1. Pd2TiIn (P4/mmm): r2SCAN meta-GGA resistivity times mean free path along worst axis 30.0 ×10⁻¹⁶ Ω m²
2. PrNdCl3 (C2/m): r2SCAN+rVV10 volume 29 Å³/atom